Task: estimate the r²SCAN+rVV10 with HSE06 band edges result for R-3m PdCoO2(0001) on R-3m AgInO2(01-12) (remark: this method failed a lab check: a barrier's change between two metals on one substrate).
Answer: electron barrier 0.09 eV and hole barrier 1.52 eV

Q: What does r²SCAN+rVV10 give for P6/mmm ThNi<sub>2</sub>(10-11) deposited on Pnnm RuAs<sub>2</sub>(010) (remark: this method failed a lab check: work of separation)?
A: The work of separation is 2.38 J/m².